{"formula": "Cu2O(100) with 5.6 bridging OH per nm² (a model of copper's native oxide), carrying the product of Mo(cht)(CO)3 → Mo(cht)(CO)2* + CO", "case": "H2 adsorbed, simulation cell cross-section 1.43 nm²", "xc": "transition-state theory on HSE06-D3(BJ)//r2SCAN+rVV10", "remark": "not checked against measurements; the reference surface relaxed to a lower form", "activation energy for molecular desorption from the Arrhenius equation at 250 °C [eV]": 0.03, "log10(k_des/s⁻¹) for molecular desorption at 150 °C": 12.2, "log10(k_des/s⁻¹) for molecular desorption at 250 °C": 12.3, "log10(k_des/s⁻¹) for molecular desorption at 350 °C": 12.3, "log10(k_des/s⁻¹) for molecular desorption at 450 °C": 12.3}
{"formula": "clean Co(0001) surface", "case": "(1-ethyl-1,4-cyclohexadiene)(ethylbenzene)ruthenium adsorbed, simulation cell cross-section 1.47 nm²", "xc": "transition-state theory on optB88-vdW//r2SCAN+rVV10", "remark": "not checked against measurements; the adsorbed molecule has a nearly broken bond", "activation energy for molecular desorption from the Arrhenius equation at 250 °C [eV]": 1.93, "log10(k_des/s⁻¹) for molecular desorption at 150 °C": -4.6, "log10(k_des/s⁻¹) for molecular desorption at 250 °C": -0.2, "log10(k_des/s⁻¹) for molecular desorption at 350 °C": 2.8, "log10(k_des/s⁻¹) for molecular desorption at 450 °C": 4.9}
{"formula": "TiN(111), with a full layer of O in the places of the next N, and H on one O in three, carrying the product of Ru(chd)(CO)3 → Ru(chd)(CO)2* + CO", "case": "H2 adsorbed, 0.93 nm² cell", "xc": "transition-state theory on optB88-vdW//r2SCAN+rVV10", "remark": "not checked against measurements", "activation energy for molecular desorption from the Arrhenius equation at 250 °C [eV]": 0.05, "log10(k_des/s⁻¹) for molecular desorption at 150 °C": 12.3, "log10(k_des/s⁻¹) for molecular desorption at 250 °C": 12.4, "log10(k_des/s⁻¹) for molecular desorption at 350 °C": 12.5, "log10(k_des/s⁻¹) for molecular desorption at 450 °C": 12.5}
{"formula": "Ru(0001), with a full layer of H in fcc hollows", "case": "MoF6 adsorbed, 1.01 nm² cell", "xc": "transition-state theory on r2SCAN+rVV10", "remark": "not checked against measurements; a structure isn't fully relaxed; another reaction may be faster", "activation energy for molecular desorption from the Arrhenius equation at 250 °C [eV]": 0.50, "log10 of the attempt frequency for molecular desorption in s⁻¹ at 250 °C": 15.0, "log10(k_des/s⁻¹) for molecular desorption at 150 °C": 9.1, "log10(k_des/s⁻¹) for molecular desorption at 250 °C": 10.2, "log10(k_des/s⁻¹) for molecular desorption at 350 °C": 11.0, "log10(k_des/s⁻¹) for molecular desorption at 450 °C": 11.5}